DFT results

| crystal | system | functional | remark | log10 of the rate of crossing the barrier in s⁻¹ (from the gas at 1 Torr, per free site, 100 °C) | log10 of the rate of crossing the barrier in s⁻¹ (from the gas at 1 Torr, per free site, 200 °C) | log10 of the rate of crossing the barrier in s⁻¹ (from the gas at 1 Torr, per free site, 300 °C) | log10 of the rate of crossing the barrier in s⁻¹ (from the gas at 1 Torr, per free site, 400 °C) | log10 of the rate constant of crossing the barrier in s⁻¹ (from the adsorbed state, 100 °C) | log10 of the rate constant of crossing the barrier in s⁻¹ (from the adsorbed state, 200 °C) |
|---|---|---|---|---|---|---|---|---|---|
| α-cristobalite SiO2(101) with a single-silanol density of 4.9 nm⁻² | reaction O-WF5* + MeNH2 → O-WF4(NHMe)* + HF (co-reactant's ligand exchange; following O-H* + WF6 → O-WF5* + HF; the grafted W is bonded to one O of the surface), computational cell spanning 1.63 nm^2 | transition-state theory on r2SCAN+rVV10 | this method missed its lab check on barriers; a higher saddle may lie on the way; the products lie above the transition state | 1.2 | 1.2 | 1.2 | 1.2 | 1.2 | 4.0 |